A C atom (bonded to H, 2 C and N; one of 2 alike) of intact adsorbed SiH3(NiPr2) on dried amorphous SiO2, with strained, exposed Si and 1.4 free OH per nm² (coverage 0.69 per nm²) was studied in r2SCAN ΔSCF on r2SCAN+rVV10 geometries (remark: not checked against measurements; one small patch, and a learned potential made the glass; the surface is metastable, as it has a lower form; at best metastable, as a reacted form is lower), where its core-level C 1s binding-energy shift (relative to C bonded to H, N and 2 C in gaseous SiH3(NiPr2)) equals 0.56 eV, its initial-state part of the C 1s shift (relative to C bonded to H, N and 2 C in gaseous SiH3(NiPr2)) equals 1.37 eV and its final-state (screening) part of the C 1s shift (relative to C bonded to H, N and 2 C in gaseous SiH3(NiPr2)) equals -0.81 eV.